{"formula": "Fe2PtNi9", "sg": "P-3m1", "case": "(0001) surface, 18.6 Å film", "xc": "GGA-PBE", "work function φ [eV]": 5.06}
{"formula": "(101) dinickel boride surface", "sg": "I4/mcm", "case": "4.8-Å-thick slab", "xc": "r²SCAN", "work function φ [eV]": 4.97}
{"formula": "(010) CuSn4 surface", "sg": "Ccce", "case": "12.1-Å-thick slab", "xc": "GGA-PBE", "work function φ [eV]": 3.94}
{"formula": "ScSb", "case": "(001) film, about 12 Å thick", "xc": "GGA-PBEsol", "work function φ [eV]": 4.24}
{"formula": "(101) LaRu2P2 surface", "sg": "I4/mmm", "case": "3.8-Å-thick slab", "xc": "GGA-PBEsol", "work function φ [eV]": 4.46}
{"formula": "(100) Mo2Ga5 surface", "sg": "P4/mbm", "case": "9.1-Å-thick slab", "xc": "GGA-PBE", "work function φ [eV]": 4.41}
{"formula": "Ga2PSb", "sg": "R-3m", "case": "(11-20) surface, 7.4 Å film", "xc": "GGA-PBE", "work function φ [eV]": 4.25}
{"formula": "TiSnS4", "sg": "P2/m", "case": "freestanding sheet, 2-layer slab", "xc": "vdW-DF-cx", "work function φ [eV]": 6.44}
{"formula": "CuZn", "sg": "R-3m", "case": "(11-20) surface, 3.9 Å film", "xc": "LDA", "work function φ [eV]": 4.35}
{"formula": "(100) ordered Si2.5Ge1.5C surface", "sg": "Imm2", "case": "5.2-Å-thick slab", "xc": "GGA-PBEsol", "work function φ [eV]": 4.79}
{"formula": "(100) RuIrNiSi6 surface", "sg": "Imm2", "case": "7.8-Å-thick slab", "xc": "GGA-PBE", "work function φ [eV]": 4.89}
{"formula": "Ni2GeSi", "sg": "Pmc21", "case": "(010) surface, 5.6 Å film", "xc": "GGA-PBE", "work function φ [eV]": 4.49}
{"formula": "barium silicide", "case": "film with its surfaces parallel to the (11-20) planes, roughly 10 Å in thickness, outermost Ba sites occupied by Y", "xc": "GGA-PBEsol", "work function φ [eV]": 4.34}
{"formula": "(100) RhAuPb4 surface", "sg": "I422", "case": "7.0-Å-thick slab", "xc": "GGA-PBEsol", "work function φ [eV]": 3.63}
{"formula": "(001) Ta3Ge4Si2 surface", "sg": "C2", "case": "6.7-Å-thick slab", "xc": "LDA", "work function φ [eV]": 4.59}
{"formula": "ZrTaN2", "sg": "C2/m", "case": "(010) surface, 4.6 Å film", "xc": "r²SCAN", "work function φ [eV]": 3.89}
{"formula": "ordered AlSe0.5S0.5", "case": "iodine at the selenium position (I_Se) in a sheet, 1-in-9 replacement", "xc": "LDA", "remark": "doubtful", "work function φ [eV]": 4.41}
{"formula": "MoAsI", "sg": "R3m", "case": "freestanding sheet, 2-layer slab", "xc": "LDA", "remark": "doubtful", "work function φ [eV]": 5.44}
{"formula": "(110) Ga2SbBi surface", "sg": "I-42d", "case": "6.7-Å-thick slab", "xc": "GGA-PBE", "work function φ [eV]": 4.37}
{"formula": "(110) Ni3Sn2Bi2 surface", "sg": "C2/m", "case": "3.9-Å-thick slab", "xc": "LDA", "work function φ [eV]": 4.20}
{"formula": "gold", "case": "film with its surfaces parallel to the (111) planes, roughly 12 Å in thickness, outermost Au sites occupied by Cu", "xc": "AM05", "work function φ [eV]": 4.57}
{"formula": "(110) NbW4 surface", "sg": "I4/mmm", "case": "6.7-Å-thick slab", "xc": "r²SCAN", "work function φ [eV]": 4.79}
{"formula": "(001) fcc copper surface", "case": "10.7-Å-thick slab", "xc": "LDA", "work function φ [eV]": 4.84, "expt.": "work function 4.6 eV (single crystal, (001) face)"}
{"formula": "(10-11) AuAg surface", "sg": "R-3m", "case": "7.5-Å-thick slab", "xc": "GGA-PBE", "work function φ [eV]": 4.78}
{"formula": "(110) VAu4 surface", "sg": "I4/m", "case": "4.6-Å-thick slab", "xc": "rSCAN", "work function φ [eV]": 5.00}
{"formula": "Ga2TeSe", "case": "neutral Ga-on-Se antisite in a sheet, 36-atom cell", "xc": "PBE+D3(BJ)", "remark": "doubtful", "work function φ [eV]": 4.83}
{"formula": "(11-20) Cu5Zn2 surface", "sg": "R-3m", "case": "6.6-Å-thick slab", "xc": "r²SCAN", "work function φ [eV]": 4.32}
{"formula": "W2Si3Ge", "sg": "Amm2", "case": "(010) surface, 9.1 Å film", "xc": "r²SCAN", "work function φ [eV]": 4.36}
{"formula": "FeSe", "case": "sheet", "xc": "GGA-PBE", "work function φ [eV]": 4.27}
{"formula": "(100) RuAsN surface", "sg": "Pmn21", "case": "8.5-Å-thick slab", "xc": "LDA+SOC", "work function φ [eV]": 4.70}
{"formula": "calcium disilicide", "case": "film with its surfaces parallel to the (11-20) planes, thickness ≈ 10 Å", "xc": "GGA-PBE", "work function φ [eV]": 3.96}
{"formula": "(110) yttrium platinum antimonide surface", "sg": "F-43m", "case": "9.2-Å-thick slab", "xc": "GGA-PBEsol", "work function φ [eV]": 3.61}